Calculations on Sr3MnS5 in P63/m with r²SCAN yield a calculated direct gap Eg^dir of 1.20 eV.